First-principles data

Pt$_9$Cu$_2$In (P4/mmm) | DFT-r2SCAN | d$_{NN}$(Pt–Cu) 2.72 angstrom | shortest Pt–Pt distance 2.73 angstrom | d$_{NN}$(Pt–In) 2.78 angstrom
Hf$_2$CuGa$_3$ (Cm) | DFT-r2SCAN | d$_{NN}$(Cu–Ga) 2.37 angstrom | shortest Ga–Ga distance 2.49 angstrom | d$_{NN}$(Hf–Ga) 2.82 angstrom
AlNpO$_3$ (R$\bar{3}$c) | DFT-r2SCAN | d$_{NN}$(Al–O) 1.88 angstrom | d$_{NN}$(Np–O) 2.51 angstrom
C$_{14}$H$_6$N$_4$O$_7$ (P2$_1$) | r2SCAN+rVV10 | d$_{NN}$(C–H) 1.08 angstrom | d$_{NN}$(C–O) 1.21 angstrom | d$_{NN}$(O–N) 1.22 angstrom | d$_{NN}$(C–N) 1.32 angstrom | shortest C–C distance 1.36 angstrom
Ca$_4$La (R$\bar{3}$m) | DFT-r2SCAN | shortest Ca–Ca distance 3.87 angstrom | shortest La–La distance 3.87 angstrom
CuIr$_2$O$_6$ (P321) | DFT-r2SCAN | d$_{NN}$(Cu–O) 1.95 angstrom | d$_{NN}$(Ir–O) 1.95 angstrom
Rb$_4$CuHg$_3$F$_{12}$ (I4/mmm) | DFT-r2SCAN | d$_{NN}$(Cu–F) 1.93 angstrom | d$_{NN}$(Hg–F) 2.13 angstrom | d$_{NN}$(Rb–F) 3.13 angstrom
CsCrTeO$_6$ (P312) | DFT-r2SCAN | d$_{NN}$(Cr–O) 1.87 angstrom | d$_{NN}$(Te–O) 1.93 angstrom | d$_{NN}$(Cs–O) 3.08 angstrom
GeO2 (R32) | DFT-r2SCAN | d$_{NN}$(Ge–O) 1.73 angstrom
RbKVCl$_6$ (C2) | r2SCAN+U+rVV10 | d$_{NN}$(V–Cl) 2.31 angstrom | d$_{NN}$(K–Cl) 3.05 angstrom | d$_{NN}$(Rb–Cl) 3.24 angstrom
MnZrTiSe$_4$ (Cm) | DFT-r2SCAN | d$_{NN}$(Ti–Se) 2.61 angstrom | d$_{NN}$(Mn–Se) 2.62 angstrom | d$_{NN}$(Zr–Se) 2.64 angstrom
Ba$_3$Pd$_4$Sn$_2$ (C2/m) | DFT-r2SCAN | d$_{NN}$(Pd–Sn) 2.70 angstrom | d$_{NN}$(Ba–Pd) 3.27 angstrom